Computed values

TaSn2S3Se3 (#156), using the VSn2S3Se3 cell parameters | r²SCAN | density of states within about 0.2 eV of the Fermi level: 0.228 states/eV per atom
BaCu3Ga4 (#123) | WC | density of states within about 0.2 eV of the Fermi level: 0.442 states/eV per atom
CuF (#139) | rev-vdW-DF2 | density of states within about 0.2 eV of the Fermi level: 0.614 states/eV per atom | mean Fermi velocity: 1.838 10⁵ m/s | spin polarisation near the Fermi level: -25.28 % | largest spin moment on one atom: 0.057 μB
Nb2N3 (#164) | GGA-PBE | density of states within about 0.2 eV of the Fermi level: 0.364 states/eV per atom
TaSnS3Se (P3m1) | rSCAN | density of states within about 0.2 eV of the Fermi level: 0.335 states/eV per atom
TaWNi3Cu (#160) | GGA-PBEsol | density of states within about 0.2 eV of the Fermi level: 1.207 states/eV per atom
PtPdSi (#216), (001)-plane biaxial strain: +3% | GGA-PBE | density of states within about 0.2 eV of the Fermi level: 0.409 states/eV per atom | mean Fermi velocity: 7.516 10⁵ m/s | mean in-plane stress, positive in tension: 6.798 GPa
LaMnZn2 (P4/mmm), -2.25% biaxial strain in the (001) plane, other dimensions held | GGA-PBE | density of states within about 0.2 eV of the Fermi level: 0.725 states/eV per atom | mean Fermi velocity: 3.932 10⁵ m/s | spin polarisation near the Fermi level: -6.78 % | largest spin moment on one atom: 3.229 μB
VTaNbC3 (#156) | GGA-PBEsol | density of states within about 0.2 eV of the Fermi level: 0.408 states/eV per atom | Drude plasma energy (mean over directions): 5.369 eV | Drude plasma energy (in the basal plane): 5.418 eV | Drude plasma energy (along c): 5.270 eV | resistivity times mean free path, ρλ (mean over directions): 9.225 10⁻¹⁶ Ω m² | resistivity times mean free path, ρλ (in the basal plane): 8.985 10⁻¹⁶ Ω m²
ZrTiSi4 (#38), (001)-plane biaxial strain: +1% | r²SCAN | density of states within about 0.2 eV of the Fermi level: 0.218 states/eV per atom
LiFeAs (#129), using the LiFeP cell parameters | GGA-PBEsol | density of states within about 0.2 eV of the Fermi level: 0.627 states/eV per atom | spin polarisation near the Fermi level: -27.43 % | largest spin moment on one atom: 0.256 μB
TaRuRhAl (#99), using the TaRuCoAl cell parameters | GGA-PBEsol | density of states within about 0.2 eV of the Fermi level: 0.665 states/eV per atom | mean Fermi velocity: 3.202 10⁵ m/s | Drude plasma energy (mean over directions): 4.582 eV | Drude plasma energy (in the basal plane): 5.428 eV | Drude plasma energy (along c): 2.010 eV | resistivity times mean free path, ρλ (mean over directions): 9.395 10⁻¹⁶ Ω m²
TaC (P-62m) | PW91 | density of states within about 0.2 eV of the Fermi level: 0.590 states/eV per atom
IrPtSi2 (#31) | GGA-PBEsol | density of states within about 0.2 eV of the Fermi level: 0.131 states/eV per atom
SrZrNi4P4 (#12), (100)-plane biaxial strain: -1% | r²SCAN | density of states within about 0.2 eV of the Fermi level: 0.301 states/eV per atom
Ti3Co3Ge2Si (#174) | GGA-PBE | density of states within about 0.2 eV of the Fermi level: 0.763 states/eV per atom
RbYAg8 (#12) | r²SCAN+SOC | density of states within about 0.2 eV of the Fermi level: 0.303 states/eV per atom
cubic SrNbO3, at 5 gigapascals | r²SCAN | density of states within about 0.2 eV of the Fermi level: 0.232 states/eV per atom
MgPt (P213) | WC | density of states within about 0.2 eV of the Fermi level: 0.408 states/eV per atom
AgCuIn (I4mm), +0.5% uniaxial strain along [001] | GGA-PBEsol | density of states within about 0.2 eV of the Fermi level: 0.252 states/eV per atom | mean Fermi velocity: 11.79 10⁵ m/s | energy relative to the unstrained cell: 0.104 meV/atom | uniaxial stress, positive in tension: 0.304 GPa
Si3C2Ge (P3m1), at 2 GPa | LDA | density of states within about 0.2 eV of the Fermi level: 0.235 states/eV per atom
fluorite-type NiSi2, (001)-plane biaxial strain: +2.4% | r²SCAN | density of states within about 0.2 eV of the Fermi level: 0.282 states/eV per atom | mean Fermi velocity: 7.350 10⁵ m/s
WP2 (#12), shear strain of +4.5% between the [010] and [001] directions | GGA-PBEsol | density of states within about 0.2 eV of the Fermi level: 0.251 states/eV per atom | energy relative to the unstrained cell: 7.255 meV/atom | shear stress: 3.484 GPa
TiVO4 (#65), (100)-plane biaxial strain: -2.4% | GGA-PBE | density of states within about 0.2 eV of the Fermi level: 0.422 states/eV per atom | spin polarisation near the Fermi level: 98.79 % | largest spin moment on one atom: 1.061 μB
SnCuO2 (P4mm) | LDA | density of states within about 0.2 eV of the Fermi level: 0.429 states/eV per atom | mean Fermi velocity: 3.308 10⁵ m/s
Hf2CS MAX phase | rSCAN | density of states within about 0.2 eV of the Fermi level: 0.167 states/eV per atom
VW2Ge3Si3 (#8), (001)-plane biaxial strain: -1.5% | GGA-PBEsol | density of states within about 0.2 eV of the Fermi level: 0.321 states/eV per atom | energy relative to the unstrained cell: 9.518 meV/atom | mean in-plane stress, positive in tension: -7.541 GPa
LaZnGa (#187) | rSCAN | density of states within about 0.2 eV of the Fermi level: 0.841 states/eV per atom | mean Fermi velocity: 3.491 10⁵ m/s
hcp Ag (P63/mmc), +1.5% biaxial strain in the (11-20) plane, other dimensions held | rVV10 | density of states within about 0.2 eV of the Fermi level: 0.295 states/eV per atom | mean Fermi velocity: 13.31 10⁵ m/s | energy relative to the unstrained cell: 5.062 meV/atom | mean in-plane stress, positive in tension: 2.842 GPa
B1 CdTe, (001)-plane biaxial strain: -3% | GGA-PBEsol | density of states within about 0.2 eV of the Fermi level: 0.385 states/eV per atom | mean Fermi velocity: 6.394 10⁵ m/s | energy relative to the unstrained cell: 19.38 meV/atom | mean in-plane stress, positive in tension: -4.100 GPa
WZrSiGe (#25) | GGA-PBEsol | density of states within about 0.2 eV of the Fermi level: 0.539 states/eV per atom
MnRh2Lu (#225) | WC | density of states within about 0.2 eV of the Fermi level: 0.465 states/eV per atom | mean Fermi velocity: 3.166 10⁵ m/s | spin polarisation near the Fermi level: 45.34 % | largest spin moment on one atom: 3.701 μB